Formula; Space group; Case; Functional; Remark; Result
SnZrNb2S8; P3m1; -; PBE; -; calculated band gap 0.00 eV
W2IrNi; Pmmm, no. 47; -; RPBE; -; calculated band gap 0.00 eV
InB5N6; R32, no. 155; -; PBE+D3(BJ); -; mean electron mass 1.00 m_e
ordered Sc0.5In0.25Al0.25N; Pmmm, no. 47; -; r2SCAN; -; hole mass (harmonic mean over directions) 0.413 m_e
TiAgCu2; Fm-3m, no. 225; -; SCAN; -; calculated band gap 0.00 eV
AgCrSeTe; R3m; -; SevenNet-0 (machine-learned potential); -; volume 23.6 Å³/atom
In6NP3Sb2; P3m1, no. 156; -; MACE-MPA-0 (machine-learned potential); without LO-TO splitting; top optical phonon 518 cm-1
MnCo2; P-3m1, no. 164; +2% [1-100] uniaxial strain; r2SCAN; -; "density of states within about 0.2 eV of the Fermi level 1.522 states/eV per atom; mean Fermi velocity 2.894 10⁵ m/s"
Ba2SnZrO6; P4/mmm, no. 123; -; r2SCAN; -; "elastic constant C33 309.0 GPa; elastic constant C44 96.47 GPa"
ordered Hg0.5Cd0.5Se; P3m1, no. 156; +4.5% [1-100]/[0001] shear strain; PET-OMAD-S+D3(BJ) (machine-learned potential); -; lowest optical phonon at the zone centre (negative if imaginary) 18.92 cm⁻¹
ordered Hf0.25Ti0.75N; Cmmm, no. 65; (100) plane strained biaxially by +1%; PBEsol; -; volume 10.0 Å³/atom
Hf3Se5S; -; sheet, +0.8% biaxial strain in its plane; HSE06@PBE; -; calculated smallest direct gap 2.488 eV